First-principles data

4H-carborundum, substitutional phosphorus impurity at the carbon site complexed with a substitutional phosphorus impurity at the silicon site (P_C–P_Si), 4H polytype, charge +1, spin 1/2, on the hexagonal site of C and the quasi-cubic site of Si, about Cs symmetry, nucleus: Si with 4 C at 1.88 to 1.89 Å, 2.77 Å from the atom with the most spin, mean of 2 alike | PBEsol on HSE06 geometries (remark: this charge is never the stable one) | net spin on the atom (in its Voronoi cell): 0.040 electrons
amorphous Ga-Zn-O with Ga:Zn = 5:1, O atom (bonded to 2 Ga and 1 Zn at 1.81 to 1.96 Å), defect-free, quenched sample 5 | LAK on r²SCAN geometries (remark: such values missed their lab check; a learned potential made the glass) | quadrupole coupling C_Q of ¹⁷O: 4.49 MHz
Ni substituting for Sc at the Σ5 (310)[001] symmetric tilt grain boundary in L12 Al3Sc, 1.89 solute atoms per nm² | r2SCAN | shortest Ni-Al distance: 2.29 Å | shortest Ni-Sc distance: 2.60 Å | expansion normal to the boundary, relative to the clean one: -0.07 Å
layered hexagonal (held flat) Al0.67Sc0.33N with Y on 16.7% of the cation sites, clamped to the wurtzite phase's (0001) plane at +3% biaxial strain, one quasi-random Al24Sc16Y8N48 cell | HSE06 on r²SCAN+rVV10 geometries (remark: not checked against measurements) | highest filled level relative to the wurtzite film's (aligned at the anions): 0.62 eV | lowest empty level relative to the wurtzite film's (aligned at the anions): -0.37 eV
low quartz (silicon(IV) oxide), substitutional aluminum impurity at the silicon site complexed with a potassium interstitial defect (Al_Si–K_i), charge +1, spin 1/2, about C1 symmetry, nucleus: Si with 4 O at 1.59 to 1.67 Å, 1.67 Å from the atom with the most spin | HSE06 (remark: HSE06, which gave the structure, may spread the hole too far) | net spin on the atom (in its Voronoi cell): -0.005 electrons | net s spin on the atom (in its PAW sphere): -0.003 electrons | net p spin on the atom (in its PAW sphere): -0.006 electrons
A-type lanthanum sesquioxide, substitutional cobalt impurity at the lanthanum site (Co_La), charge -2, spin 1, about C1 symmetry, nucleus: O with 1 Co at 1.91 Å and 3 La at 2.39 to 2.43 Å, 1.91 Å from the atom with the most spin, mean of 2 alike | HSE06 | isotropic ¹⁷O hyperfine coupling a: -1.63 MHz | axial ¹⁷O hyperfine coupling b (A∥ = a + 2b): -1.90 MHz | quadrupole coupling eQVzz/h of ¹⁷O: -2.24 MHz | field-gradient asymmetry η: 0.52 | net spin on the atom (in its Voronoi cell): 0.019 electrons | net p spin on the atom (in its PAW sphere): 0.012 electrons
amorphous In-Ga oxide (In:Ga = 1:5), Ga atom (with a share of the trapped electrons; neighbours O at 1.89, 1.90 and 2.03 Å; nearest metal In at 2.62 Å; 2.48 Å from the defect) at interstitial H (charge -1; as a hydroxyl; nearest metals Ga at 2.5 Å, Ga at 2.5 Å, Ga at 2.6 Å, Ga at 2.6 Å and Ga at 3.0 Å) | r2SCAN (remark: not checked against measurements; a learned potential made the glass; metals trap two of the electrons, and in HSE06 such forms are almost never as stable as charge +1; without the cell's charged background, about 0.2 eV higher per unit of positive charge; with the core hole its sign may differ) | initial-state Ga 1s binding-energy shift (relative to its element's mean in the defect-free film): -0.07 eV | initial-state Ga 1s binding-energy shift (relative to the same atom without the defect): -0.14 eV
hexagonal germanium(IV) oxide, germanium vacancy complexed with a hydrogen interstitial defect (V_Ge–H_i), charge -1, C1 symmetry, local vibrational mode: the 3rd highest of 5, mostly of atoms other than the defect's H and O, in a phonon gap | RPBE at r²SCAN's lattice (remark: its lab check passed, but had no case like this) | harmonic wavenumber (72-site cell, one k-point): 749 cm-1
α-In2Se3-like monolayer Ga2Te3, in a form with both metals fourfold, on the polar form's lattice | PBEsol (remark: not checked against measurements; the gap closes away from the polar form, so it's sensitive to the k-mesh; the polar form is unstable) | energy relative to the polar form: -42.05 meV per 5-atom cell
Ge [Fd-3m], ordered alloy with Ga on 1 of 16 Ge sites, neutral Ge15Ga cell of symmetry R3m, in tension along [111], other stresses relaxed | r2SCAN | transverse strain (along [1-10], at 1% tensile strain): -0.3 % | transverse strain (along [1-10], at 2.5% tensile strain): -0.5 % | transverse strain (along [1-10], at 5% tensile strain): -0.9 % | transverse strain (along [1-10], at 7.5% tensile strain): -1.2 % | transverse strain (along [1-10], at 10% tensile strain): -1.4 % | transverse strain (along [1-10], at 12.5% tensile strain): -1.5 %
Si(110):H (1 H per top Si), etch step (*Si)(*SiH)2Si(OCH3) + H2O(g) → (*Si)(*SiH)Si(OCH3)(OH) + *SiH2 (H2O breaking the Si-Si chain bond), 1.25 nm² cell | r²SCAN+rVV10 | length of the new Si-O bond in the product: 1.66 Å | length of the new Si-H bond in the product: 1.49 Å
aluminium arsenide [F-43m], Zn interstitial at the Al-core 30° Shockley partial dislocation, Burgers vector 1/6⟨112⟩, line along ⟨110⟩, glide plane (111), core structure: glide set, with its core atoms paired along the line, one defect per 16.1 Å of line | dielectric-dependent r²SCAN hybrid on r²SCAN geometries (remark: the same calculation in r2SCAN missed its lab check in Si; includes the potential of a charged line, which depends on the cell) | binding energy to the dislocation (positive if they attract, charge +2): 1.10 eV